Simulation summary

Crystal, Symmetry, Case, Functional, Remark, Result
TlCoF6, R-3, -, PBEsol+DMFT, -, calculated bandgap energy 3.40 eV
MnFePdNi5, Amm2, -, r²SCAN+rVV10, -, ΔE_f -0.17 eV atom⁻¹
Y2TaN3O, Immm, P = 15 GPa, HSE06, -, atomic volume 12.6 Å³/atom
NpH3, P-3m1, (0001) in-plane biaxial strain of +2.4%, PBEsol, -, ε_⊥ (normal to the (0001) plane) -0.715 %
SnGe3O8, C2/m, -1% uniaxial deformation along [100], PBEsol, -, m_e* 0.21 m_e
Rb2CaSe2O8, R-3m, "-2.25% biaxial strain parallel to (0001), zero out-of-plane strain", r2SCAN, doubtful, harmonic average of the effective mass of holes over crystal directions 3.371 m_e
BaAl2TiO6, R32, -, LDA, -, m_e* 0.97 m_e
MnRu2PdCo2, P4mm, on the lattice of MnFe2PdCo2, HSEsol, -, density of electronic states g(E) within roughly 0.2 eV on either side of the Fermi level 0.350 states/eV per atom; spin polarization near E_F -24.87 %; largest atomic spin magnetic moment 3.814 Bohr magnetons
C12F8N4S2, C2/m, -, r²SCAN+rVV10, -, harmonic average of the effective mass of holes over crystal directions 1.381 m_e
Cs4CdZnGe2, C2/m, (001) in-plane biaxial strain of -3%, HSE06, -, calculated bandgap energy 0.91 eV
SrCaLa2CoTe2O12, R3, -, r2SCAN, doubtful, m_e* 3.55 m_e
Ba2Cu2Te2Se, C2/m, -, PBEsol, -, harmonic average of the effective mass of holes over crystal directions 0.364 m_e
Nb2SSeTe2, P3m1, P3m1 order with 8% unlike pairs, PBEsol+DMFT, -, highest long-lived on-site d-electron moment in the paramagnetic (PM) phase 0.275 Bohr magnetons; largest instantaneous d-shell magnetic moment 1.735 Bohr magnetons; quasiparticle mass enhancement factor m*/m_b 1.165
Rh2CuAl4, I4/mmm, -, PBEsol, -, wavenumber of the lowest-lying optical phonon at the Brillouin zone centre (negative if imaginary) 101.9 cm-1
CdBe4SSe4, R3m, -, HSE06, -, ΔE_f -0.84 eV atom⁻¹
HfPbO4, Cmmm, -, HSE06, -, Debye temperature from elastic wave velocities 419.6 K